Q: What does MACE-MPA-0 (machine-learned potential) give for B2 TiCu (Pm-3m) (on the lattice of TiRu)?
A: The G_VRH is 24.08 GPa, the VRH Young's modulus is 67.52 GPa, the stiffness matrix element C11 is 116.3 GPa, the stiffness matrix element C12 is 114.0 GPa and the stiffness matrix element C44 is 74.96 GPa.
As measured, unstrained TiCu (amorphous) has a Young's modulus of 96.7 GPa (293 K).

Task: estimate the PET-OMAD-S (machine-learned potential) result for anti-Ruddlesden–Popper Ca4As2O (I4/mmm) (remark: without LO-TO splitting).
Answer: maximum zone-center phonon frequency (no LO-TO splitting) 428 cm⁻¹

Task: estimate the WC result for HgI (mercurous iodide) (Fm-3m).
Answer: electronic density of states near the Fermi level (within about 0.2 eV) 0.616 states/eV per atom and average Fermi velocity 6.643 10⁵ m/s

Q: What does PBE give for Ga8P7As (F-43m) (+1.5% biaxial strain in the (111) plane)?
A: The computed energy band gap is 1.06 eV.

Q: What does WC give for Cu2AgSn (Fm-3m) (+0.75% biaxial strain in the (001) plane)?
A: The average volume per atom is 15.4 Å³ per atom.

Q: What does r2SCAN give for half-Heusler LiAuSb (-1.5% uniaxial strain along [110])?
A: The computed energy band gap is 0.00 eV.

Task: estimate the PBEsol result for YIn2N3 (P-3m1) (remark: without LO-TO splitting).
Answer: maximum zone-center phonon frequency (no LO-TO splitting) 562 cm⁻¹

Q: What does PW91 give for ordered Zr0.25Ti0.75O2 (Cm) (+1% uniaxial strain along [100])?
A: The average volume per atom is 12.5 Å³ per atom.

Task: estimate the PBE result for NaFeS2O8 (C2/m) (remark: doubtful: it includes the strain energy of another functional's geometry).
Answer: E_form -1.41 eV atom⁻¹

Q: What does PBE give for Hf4C3N (R-3m) (+0.5% biaxial strain in the (0001) plane)?
A: The average volume per atom is 12.4 Å³ per atom.

Task: estimate the PBE+D3(BJ) result for Td-WSe2 (Pmn21).
Answer: volumetric mass density 9.258 g/cm^3, mean NN distance 2.548 Å, unit-cell edge length a 3.288 Å, b lattice parameter 5.909 Å, unit-cell parameter c 12.62 Å and average distance from the Se site to its 3 nearest neighbors 2.572 Å
Measurements on WSe2 (hexagonal, P63/mmc) find a density of 9.2 g/cm³ (298 K).

Task: estimate the PBEsol result for LiBiO3 (lithium bismuthate) (R-3c).
Answer: average volume per atom 11.9 Å³ per atom

Task: estimate the PBEsol result for InAlSb2 (P3m1).
Answer: CBM effective mass 0.04 m0

Q: What does PBE give for ordered Sn0.5Ge0.5Se0.75Te0.25 (Pmmm)?
A: The E_form is -0.23 eV atom⁻¹.

Task: estimate the PBEsol result for LaCoO3 (lanthanum cobaltite) (Imma) (-3% biaxial strain in the (010) plane).
Answer: unit-cell edge length a 5.177 Å, b lattice parameter 7.832 Å, unit-cell parameter c 5.272 Å, volumetric mass density 7.638 g/cm^3, mean NN distance 1.992 Å and minimum distance from Co to its nearest neighbors 1.868 Å
Measurements on unstrained LaCoO3 (R-3c) find a density of 7280 kg/m³, or 7.28 g/cm³ (298 K, from lattice constants).

Q: What does PBEsol give for Mn2PtNi5 (Pmmm) (on the lattice of Mn2CoNi5)?
A: The net spin moment is 1.03 μB/atom.